Calculated properties

Task: estimate the PBE+D3 result for ordered Sn$_{0.5}$Si$_{0.5}$C (space group P6$_{3}$mc).
Answer: volume 13.3 Å³ per atom

Q: What does PBE+D3(BJ) give for PtSnS$_{4}$ (space group P2/m)?
A: The volume is 20.1 Å³ per atom.

Task: estimate the GFN1-xTB (tight binding) result for Ga$_{8}$P$_{3}$NAs$_{4}$ (space group R3m).
Answer: volume 22.0 Å³ per atom

Task: estimate the DFT (PBE) result for AlIn$_{2}$Sc$_{3}$N$_{6}$ (space group C2/m) (-1.5% (001) biaxial strain).
Answer: volume 11.3 Å³ per atom